Computed values

AgInGeTe4 [I-4] / r2SCAN and r2SCAN+rVV10 / largest component of the Pockels tensor: 11.2 pm/V / maximum electro-optic figure of merit n³r: 418 pm/V / maximum n³r/ε with ε along the applied field: 30.9 pm/V